Computed values

silicon (100) surface, 2×1 dimer reconstruction, with one hydrogen atom on each dimer atom, GeCl4 adsorbed, surface cell area 1.18 nm² by optB88-vdW//r²SCAN+rVV10 (remark: not checked against measurements) -> molecular adsorption energy (negative if bound) -0.45 eV
the reaction Mo(N(CH3)2)4* + O* → Mo(CH3NCH2)(N(CH3)2)3* + OH* on Mo(110) by RPBE//rev-vdW-DF2 -> activation barrier from the separately adsorbed reactants 1.34 eV